Calculated properties

Q: What does r2SCAN+rVV10 with HSE06 band edges give for the hexagonal cadmium sulfide (10-10)/vanadium pentoxide (001) interface?
A: The valence offset (film less substrate) is 1.97 eV and the conduction offset (film less substrate) is 1.33 eV.

Task: estimate the r2SCAN+rVV10 result for P63/mmc Ti2AlN(0001) on Fm-3m Co(111).
Answer: work of separation 5.51 J/m², shortest distance across 2.40 Å and contact potential -0.24 eV

Task: estimate the hybrid DFT (HSE06) result for ScSi(010)/Si(001), H interstitial at the interface (1.69×10¹⁴ per cm²) (remark: the Fermi level reaches a band edge; an idealized interface; the same calculation in r2SCAN failed its lab check).
Answer: shift of the electron barrier (doped less clean) 0.00 eV

Task: estimate the r2SCAN+rVV10 result for P4/mmm TiAl(101) on Fm-3m CaO(100) (remark: this method failed a lab check: work of separation).
Answer: work of separation 1.05 J/m²

Task: estimate the r2SCAN+rVV10 with HSE06 band edges result for Mn$_{2}$Au(001) on top of tin diselenide (0001) (remark: this method failed a lab check: a barrier's change between two metals on one substrate).
Answer: electron barrier 0.43 eV and hole barrier 0.84 eV

Task: estimate the DFT (r2SCAN) result for the Si-on-Si$_{0.75}$Ge$_{0.25}$(001) heterojunction with C incorporated on an interfacial Ge or Si lattice site (1.66×10¹⁴ per cm²) (remark: the alloy is an ordered stand-in).
Answer: energy relative to the main interface site (in place of Si, in the interior of Si0.75Ge0.25) 0.14 eV, energy relative to the main interface site (in place of Ge, in the interior of Si0.75Ge0.25) 0.09 eV, energy relative to the main interface site (in place of Ge, in the sixth atomic layer of Si0.75Ge0.25) 0.10 eV, energy relative to the main interface site (in place of Si, in the third atomic layer of Si0.75Ge0.25) 0.07 eV, energy relative to the main interface site (in place of Si, in the first atomic layer of Si0.75Ge0.25) 0.15 eV and energy relative to the main interface site (in place of Si, in the first atomic layer of Si) 0.03 eV

Task: estimate the r2SCAN+rVV10 result for rhodium(001) on a potassium bromide (110) substrate.
Answer: spacing 2.50 Å

Task: estimate the r2SCAN+rVV10 with HSE06 band edges result for the arsenic triselenide (010)/c-BN(110) interface.
Answer: valence offset (film less substrate) 2.00 eV and conduction offset (film less substrate) -1.83 eV

Task: estimate the r2SCAN with HSE06 band edges result for Nb3Ru on amorphous ZrO2 (remark: a learned potential made the glass; doubtful).
Answer: hole barrier 3.998 eV

Q: What does r2SCAN+rVV10 give for aluminum fluoride (11-20) covered by gallium antimonide (110)?
A: The work of separation is 0.43 J/m², the shortest distance across is 2.01 Å and the interface dipole is -1.65 eV.

Task: estimate the r2SCAN+rVV10 with HSE06 band edges result for nickel(001) on a quartz-type germanium dioxide (0001) substrate.
Answer: electron barrier 1.70 eV

Task: estimate the r2SCAN+rVV10 result for calcium(111) on a strontium molybdate(IV) (110) substrate.
Answer: spacing 1.16 Å